{"formula": "SnTiO3", "sg": "P21/m", "case": "+2.4% equibiaxial strain in (010), other strain components zero", "xc": "rVV10", "lowest zone-centre optic mode frequency (negative when imaginary) [cm-1]": 52.63}